Simulation summary

1. AlCuNiSr (R3m, #160): PBEsol bulk modulus 64 GPa
2. TlSbF₆ (thallium(I) hexafluoroantimonate) (R3̄, #148): PBEsol bulk modulus 14 GPa
3. Y₂Zn₃MgSi₄ (Fmmm, #69): HSE12 bulk modulus 88 GPa
4. Ta2Mo2CN3 (Pmm2): MACE-MPA-0 (machine-learned potential) bulk modulus 384 GPa
5. SrBa₃O₈ (Imm2, #44): r2SCAN bulk modulus 38 GPa
6. Pt₆TiIn (P4/mmm, #123): SevenNet-0 (machine-learned potential) bulk modulus 208 GPa
7. Y₂BaO₃ (C2/m, #12): r2SCAN bulk modulus 96 GPa
8. TiZrGe (P4/nmm, #129): PBEsol bulk modulus 139 GPa
9. WSe₃ (tungsten triselenide) (Im3̄, #204): PBEsol bulk modulus 90 GPa
10. SnZrHfS₆ (Cm, #8): HSE06+D3(BJ) bulk modulus 44 GPa
11. HfZrN2 (P-3m1): PBEsol bulk modulus 272 GPa
12. CaNa₂Cl₄ (C2/m, #12): PBEsol bulk modulus 20 GPa